Simulation summary

Within r²SCAN+rVV10, the band of the rock of CH3 bonded to C (mixed with the rock of CH2 bonded to C and O; the 3rd highest in wavenumber of 3 such; 3 modes per cell) at the reacting site after the step O-H* + Hf(OEt)4 → O-Hf(OEt)3* + EtOH on alpha-cristobalite SiO2 (101) surface carrying 4.9 × 10¹⁴ single silanols/cm² (computational cell 1.6 nm² in area) (remark: the product may have lower forms) is found to have a contribution of the assigned motion to the band of 46 %.
An H atom (of a hydroxyl; nearest O at 1.003 and 1.65 Å; its O has Zn at 2.02 Å (which has 4 O), In at 2.15 Å (6 O), In at 2.26 Å (6 O)) at interstitial H (charge +1; as a hydroxyl; nearest metals Zn at 2.2 Å, Zn at 2.5 Å, In at 2.6 Å, In at 2.6 Å and In at 2.8 Å) in amorphous oxide of In and Zn in the atomic ratio 1:2 was studied in r2SCAN meta-GGA (remark: such values missed their lab check, which had only other elements; a learned potential made the glass), where its ²H quadrupolar coupling constant (C_Q) equals 0.185 MHz and its electric-field-gradient (EFG) asymmetry η equals 0.06.